First-principles data

Calculations on an O monovacancy paired with a Si dopant on an Al site in rhombohedral LaAlO₃ (space group R3̄c) (lowest-energy structure taken separately for each charge) with DD-r2SCAN (remark: rough, as the host's stress is far from linear; the pair may not be bound; not checked against measurements) yield a pressure coefficient of the transition level's height above the valence band (+2/+1) of -10 meV/GPa and a pressure coefficient of the transition level's depth below the conduction band (+2/+1) of 2 meV/GPa.